- tetragonal GeNbO6Sc (P42nm): r²SCAN powder d 4.14 pm/V, largest d with pump and harmonic polarised alike 7.28 pm/V, Miller ratio 0.070 pm/V
- orthorhombic Ba4Hf3O12Ti (Amm2): r²SCAN powder d 2.12 pm/V, largest d with pump and harmonic polarised alike 3.46 pm/V, Miller ratio 0.050 pm/V
- Ca2AsPO7 (Cm): r²SCAN powder d 0.55 pm/V, largest d with pump and harmonic polarised alike 1.34 pm/V, Miller ratio 0.101 pm/V
- tetragonal Mg2MoN4Zn (I-42m): r²SCAN powder d 9.66 pm/V, largest d with pump and harmonic polarised alike 13.2 pm/V, Miller ratio 0.096 pm/V
- trigonal CuLuS2 (P3m1): r²SCAN powder d 19.4 pm/V, largest d with pump and harmonic polarised alike 46.9 pm/V, Miller ratio 0.065 pm/V
- langasite-type La3O14SbSi2Zn3: r²SCAN powder d 1.51 pm/V, largest d with pump and harmonic polarised alike 2.18 pm/V, Miller ratio 0.087 pm/V
- trigonal GeO16Si7 (P3121): r²SCAN powder d 0.33 pm/V, largest d with pump and harmonic polarised alike 0.48 pm/V, Miller ratio 0.109 pm/V
- monoclinic LiO7P2Sc (P21): r²SCAN powder d 0.63 pm/V, largest d with pump and harmonic polarised alike 0.88 pm/V, Miller ratio 0.136 pm/V
- AgZn2GaTe4 (I-42m): r²SCAN powder d 81.4 pm/V, largest d with pump and harmonic polarised alike 111 pm/V, Miller ratio 0.173 pm/V
- rhombohedral Ag3SSe3Ta (R3m): r²SCAN powder d 3.28 pm/V, largest d with pump and harmonic polarised alike 4.25 pm/V, Miller ratio 0.050 pm/V
- tetragonal CdMg2O4Zn (I-42m): r²SCAN powder d 4.63 pm/V, largest d with pump and harmonic polarised alike 6.33 pm/V, Miller ratio 0.239 pm/V
- CaMg2Al2N4 (Cm): r²SCAN powder d 4.56 pm/V, largest d with pump and harmonic polarised alike 7.91 pm/V, Miller ratio 0.085 pm/V
- trigonal MgO5Zn4 (P3m1): r²SCAN powder d 6.16 pm/V, largest d with pump and harmonic polarised alike 13.0 pm/V, Miller ratio 0.240 pm/V
- rhombohedral Ag3F3MoO3 (R3): r²SCAN powder d 6.19 pm/V, largest d with pump and harmonic polarised alike 8.41 pm/V, Miller ratio 0.160 pm/V
- triclinic GaInS2Se2Zn (P1): r²SCAN powder d 21.6 pm/V, largest d with pump and harmonic polarised alike 30.5 pm/V, Miller ratio 0.169 pm/V
- Ag2AlSbTe4 (I-4): r²SCAN powder d 95.8 pm/V, largest d with pump and harmonic polarised alike 131 pm/V, Miller ratio 0.098 pm/V
- monoclinic GeN2OSi (Cm): r²SCAN powder d 1.87 pm/V, largest d with pump and harmonic polarised alike 2.78 pm/V, Miller ratio 0.118 pm/V
- Sc2(SeO3)3·3H2O (R3c): r²SCAN powder d 1.25 pm/V, largest d with pump and harmonic polarised alike 2.89 pm/V, Miller ratio 0.160 pm/V
- rhombohedral KNO3 (R3m): r²SCAN powder d 1.13 pm/V, largest d with pump and harmonic polarised alike 1.63 pm/V, Miller ratio 0.703 pm/V
- chalcopyrite InGaP2 (I-42d): r²SCAN powder d 49.9 pm/V, largest d with pump and harmonic polarised alike 68.2 pm/V, Miller ratio 0.078 pm/V
- triclinic B2Ge2O5 (P1): r²SCAN powder d 1.55 pm/V, largest d with pump and harmonic polarised alike 2.51 pm/V, Miller ratio 0.084 pm/V
- cubic Al6Ca4O16S: r²SCAN powder d 0.31 pm/V, largest d with pump and harmonic polarised alike 0.42 pm/V, refractive index 1.599, Miller ratio 0.082 pm/V [experiment: Al6Ca4O16S (cubic): refractive index 1.568]
- hexagonal CN6ScSi4Y (P63mc): r²SCAN powder d 4.38 pm/V, largest d with pump and harmonic polarised alike 10.4 pm/V, Miller ratio 0.044 pm/V
- CdS (R3m): r²SCAN powder d 9.30 pm/V, largest d with pump and harmonic polarised alike 14.8 pm/V, Miller ratio 0.106 pm/V